Computed values

| formula | symmetry | functional | magnetic moment per atom [μB/atom] |
|---|---|---|---|
| Sr$_{4}$CaAu$_{2}$O$_{8}$ | I4/mmm, tetragonal | r2SCAN | 0.00 |
| Hf$_{3}$Ga$_{3}$C$_{5}$ | P6$_{3}$/mmc, hexagonal | r2SCAN | 0.00 |
| Cs$_{2}$Au$_{3}$Bi$_{5}$ | Ibam, orthorhombic | r²SCAN+rVV10 | 0.00 |
| Sr$_{4}$Ta$_{6}$O$_{19}$ | I23, cubic | r²SCAN+rVV10 | 0.00 |